We ran r2SCAN on tetragonal TiV2Ga2 in P4/mbm, No. 127 and found that its plasma frequency is 2.68 eV, its rms electron group velocity at E_F is 3.00 ×10⁵ m/s, its product of resistivity and mean free path is 21.0 ×10⁻¹⁶ Ω m², its ħω_p,min is 1.86 eV, its largest principal plasma frequency is 3.83 eV and its resistivity–mean free path product along the best axis is 10.6 ×10⁻¹⁶ Ω m².
We ran r2SCAN+rVV10 on BaAg5S4 in P-1 and found that its plasma frequency is 1.18 eV, its rms electron group velocity at E_F is 1.76 ×10⁵ m/s, its product of resistivity and mean free path is 66.8 ×10⁻¹⁶ Ω m², its ħω_p,min is 0.56 eV, its largest principal plasma frequency is 1.59 eV and its resistivity–mean free path product along the best axis is 38.0 ×10⁻¹⁶ Ω m².